DFT results

Within HISS, a (110) slab of InZnPt (around 11 angstroms thick, outermost indium swapped out for aluminum) (remark: doubtful: the k-mesh, or the interpolation on it, may be too coarse) is found to have a vacuum work function of 4.34 eV.
A neutral H interstitial in SrAlSi2 (space group P-3m1) (32-atom cell) was studied in r2SCAN+SOC, where its electronic density of states near the Fermi level (within about 0.4 eV) equals 0.167 states/eV per atom.
Within LDA, TiCdNa2O4 (100) (space group I-4) (d_slab = 5.1 Å) is found to have an EA of 2.99 eV.
Within rev-vdW-DF2, NbHf2CN2 (110) (space group I4mm) (d_slab = 11.2 Å) is found to have a vacuum work function of 3.12 eV.
PtIrCa2N2 (space group Pmmm) was studied in r²SCAN, where its atomic volume equals 16.8 A^3/atom.
ZnScMg2 (space group P4mm) was studied in MACE-MPA-0 (machine-learned potential) (remark: without LO-TO splitting), where its top zone-centre optical mode equals 214 cm^-1.
Within MACE-MPA-0 (machine-learned potential), AlNi3La2Ge4 (space group P-4m2) is found to have a formation energy from the elements of -0.70 eV atom⁻¹.
Bi2GaHf6 (10-10) (space group P-62m) (d_slab = 19.7 Å) was studied in HSE12s, where its computed electronic band gap equals 0.00 eV.
Within HSE, Rb2KTaNb2O9 (space group P3m1) is found to have a highest zone-center phonon frequency of the computed cell of 894.2 cm^-1 and a ΔH_mix relative to Rb2KNb3O9 (P3m1) and Rb2KTa3O9 (P3m1) of 3.528 meV atom⁻¹.
Within r2SCAN+SOC, a neutral Sb vacancy (site 1 of 2) in In7PAs4Sb2 (space group R3m) (42-atom cell, from the pure elements) (remark: doubtful: it includes the strain energy of another functional's geometry) is found to have a defect formation enthalpy ΔH_f of 1.87 eV.
As-site Sb (Sb_{As}) in Co2CuAs2O8 (space group P-1) (1 out of 8) was studied in TM (remark: doubtful), where its net magnetic moment of the simulation cell (spin only) equals 26 μB and its largest atomic spin magnetic moment equals 2.677 μB.
Within GGA-PBEsol, Hf2S (space group P6_3/mmc) is found to have an atomic volume of 18.9 A^3/atom.
GaIn3Sc2N6 (100) (space group C2/m) (d_slab = 14.4 Å) was studied in HISS+SOC, where its EA equals 3.89 eV.
Within N12, SnLiRbF6 (space group P312) is found to have a computed max. energy gap near E_F of 5.947 eV and a computed occupied-unoccupied gap of 5.947 eV.
Zn2CdSe2Te (11-20) (space group P3m1) (d_slab = 6.3 Å) was studied in HISS+SOC (remark: doubtful: it includes the strain energy of another functional's geometry), where its surface energy γ equals 0.35 J/m2.
Within HSE, AlGaSrSe4 (101) (space group P4/nbm) (d_slab = 12.0 Å) is found to have a surface energy γ of 0.56 J/m2.
Au5Pd4 (100) (space group I4/mmm) (d_slab = 12.8 Å) was studied in HSE03, where its computed electronic band gap equals 0.00 eV.
Within r²SCAN, Cr-site Au (Au_{Cr}) in Cr3Ge (space group Pm-3n) (1 out of 24) is found to have an electronic density of states near the Fermi level (within about 0.4 eV) of 0.804 states/eV per atom.
Within r²SCAN, TaHfSi (space group P4/mbm) is found to have a formation energy from the elements of -0.70 eV atom⁻¹.
U-site Lu (Lu_{U}) in cubic Laves phase Al2U (1 out of 8) was studied in GGA-PBEsol, where its substitution energy E_sub equals -0.98 eV.
BiSnAu3Sb (space group Cmcm) was studied in HISS, where its electronic density of states near the Fermi level (within about 0.4 eV) equals 0.324 states/eV per atom.
Zn2Mg2HgSeTe4 (space group Cm) was studied in r²SCAN, where its hole effective mass (harmonic mean over directions) equals 0.262 mₑ.
Within PET-MAD-S 1.6 (machine-learned potential), Hg4Au3AgSe2S2 (space group P1) (remark: doubtful: it relaxed to a cell whose proportions differ from the given one's by over 8%) is found to have an atomic volume of 25.8 A^3/atom.
The neutral S self-interstitial (S_{i}) in Zn7S5Te2 (space group Cm) (supercell size: 28 atoms, reference: pure elements) was studied in PET-OMat-S (machine-learned potential), where its defect formation enthalpy ΔH_f equals 1.68 eV.